First-principles data

compound & space group & system & theory & remark & result \\
\hline
Mg1 O1 & Fm-3m, #225 & nickel incorporated on the magnesium sublattice (NiMg), charge +1, spin 1/2, about D4h symmetry, nucleus: Mg with 6 O at 2.07 to 2.31 Å, 4.25 Å from the atom with the most spin, mean of 4 alike & HSE & the isotropic part lacks core polarization & isotropic ²⁵Mg hyperfine coupling a -0.53 MHz; axial ²⁵Mg hyperfine coupling b (A∥ = a + 2b) -0.06 MHz \\
aqueous cleavage of the Si-O bond of Si(CH3)(OH)2-OSiH3 (a cluster model of a low-k organosilicate) by water (helped by acetic acid) & - & extra explicit waters: 3, etchant: 1 M, mechanism: associative & LC-ωPBE-D3(BJ)/SMD//B3LYP-D4 & this method missed its lab check; the change with temperature is unreliable & log10 of the Eyring rate per bond in s⁻¹ (80 °C, 1 mol/L of etchant) -2.3 \\
fluorinated wurtzite-phase ZnO(10-10) in a rearranged configuration with surface fluorine, at an adsorbed HF loading of 1.5/nm² & - & reaction HF(g) → HF(surface, split or whole), 1.34 nm² surface cell & rev-vdW-DF2//r2SCAN+rVV10 & not checked against measurements; a rebuilt layer, which a real surface needn't reach & mean reaction energy (from zero up to this coverage) -0.66 eV; mean reaction energy (from 0.7 per nm² up to this coverage) -0.70 eV \\
Be+Sn co-substituted GaN in the zinc blende structure (cation site fractions: Be 4.17%, Sn 4.17%) & - & relaxed lattice parameters and positions (zero stress), one Ga$_{44}$Be$_2$Sn$_2$N$_{48}$ SQS, no configurational averaging & r²SCAN & not checked against measurements & energy relative to the wurtzite phase 21.2 meV per formula unit \\